DFT results

Crystal & Space group & System & Theory & Remark & Overall reaction energy per atom removed [eV] \\
\hline
MnCl2 in its bulk form & R-3m & etch reaction MnCl2(s) + PEt3(g) → MnCl2(PEt3)(g) & HSE06-D3(BJ)//r2SCAN+rVV10 & only r2SCAN+rVV10 has a lab check's verdict & 1.10 \\
fluorinated monoclinic HfO2(-111), with 18.3 F per nm² & - & reaction Hf* + 4 F* + 3 HNMe2(g) → Hf vacancy + HfF(NMe2)3(g) + 3 HF(g) at a top Hf atom (originally bonded to 6 F; already out on the surface, 6.3 Å from its lattice site), in a rebuilt form of the surface, 1.31 nm² cell & ωB97M-V//r2SCAN+rVV10 & r2SCAN+rVV10 missed its lab check on which materials etch; the last uptake includes an O atom's return to its site; the surface has many rebuilt forms, and lower ones may exist; the surface is metastable, as it has a lower form & 6.02 \\
β-ZrF4(100) with one additional formula unit of ZrF4 & - & reaction Zr* + 4 F* + 4 HBr(g) → ZrBr4(g) + 4 HF(g) at the added Zr atom (originally bonded to 6 F), A = 1.54 nm² per surface cell & HSE06-D3(BJ)//r2SCAN+rVV10 & r2SCAN+rVV10 missed its lab check on which materials etch & 2.04 \\
fluorinated bixbyite Y2O3(111), with 3.1 F per nm² & - & reaction Y* + 3 F* + 3 Si(CH3)3(OCH3)(g) → Y vacancy + Y(OCH3)3(g) + 3 SiF(CH3)3(g) at a top Y atom (originally bonded to 3 O and 3 F), 1.94 nm² cell & HSE06-D3(BJ)//r2SCAN+rVV10 & r2SCAN+rVV10 missed its lab check on which materials etch & 8.68 \\
bulk AlF3 & R-3c & etch reaction AlF3(s) + 2 H2O(g) → AlF(OH)2(g) + 2 HF(g) & RPBE//r2SCAN+rVV10 & only r2SCAN+rVV10 has a lab check's verdict & 2.76 \\
amorphous GaF3 & - & reaction Ga* + 3 F* + Zn(C2H5)2(g) → Ga vacancy + GaF2(C2H5)(g) + ZnF(C2H5)(g) at a top Ga atom (originally bonded to 5 F), A = 1.39 nm² per surface cell & HSE06-D3(BJ)//r2SCAN+rVV10 & r2SCAN+rVV10 missed its lab check on which materials etch; one site of one small amorphous model & 2.06 \\
bulk SnF4 & I4/mmm & etch reaction SnF4(s) + 2 CH3CN(g) → SnF4(CH3CN)2(g) & rev-vdW-DF2//r2SCAN+rVV10 & only r2SCAN+rVV10 has a lab check's verdict & 0.30 \\
Cl-terminated m-HfO2(-111) (9.2 Cl nm⁻²) & - & reaction Hf* + 4 Cl* + H2O(g) → Hf vacancy + HfCl3(OH)(g) + HCl(g) at a top Hf atom (originally bonded to 4 O and 3 Cl), A = 1.31 nm² per surface cell & rev-vdW-DF2//r2SCAN+rVV10 & r2SCAN+rVV10 missed its lab check on which materials etch; includes the strain of a crowded layer; may include a rearrangement of the surface & 1.00 \\